First-principles data

## gas-phase reaction NbOCl3 → NbCl3 + O
r2SCAN-D4//PBE0-D3(BJ) results
remark: not checked against measurements
298 K enthalpy of reaction: 747.9 kJ mol⁻¹

## gas-phase reaction SeH(NEtMe) → Se + HNEtMe
CCSD(T)//PBE0-D3(BJ) results
remark: not checked against measurements
molar enthalpy of reaction, Δ_rH_m, at 298 K: 123.3 kJ mol⁻¹

## gas-phase reaction cyclo[C(CH2CH3)(SiI3)CHCHCHCH] → cyclo[CHCHCHCHCI(CH2CH3)] + SiI2
PBE0-D3(BJ) results
remark: not checked against measurements
298 K enthalpy of reaction: 284.5 kJ mol⁻¹
reaction entropy at 298 K and 1 bar: 196 J/(mol K)

## gas-phase ligand exchange between IrF6 and Al(CH3)2Cl to form IrClF5 and Al(CH3)2F
ωB97M-V//ωB97X-D3(BJ) results
remark: not checked against measurements; strong spin-orbit coupling is left out
H(products) − H(reactants) at 298 K: -52.7 kJ mol⁻¹
Gibbs free energy of reaction at 100 °C and 1 bar: -59.6 kJ mol⁻¹
Gibbs free energy of reaction at 200 °C and 1 bar: -61.4 kJ mol⁻¹
Gibbs free energy of reaction at 300 °C and 1 bar: -63.3 kJ mol⁻¹
Gibbs free energy of reaction at 400 °C and 1 bar: -65.2 kJ mol⁻¹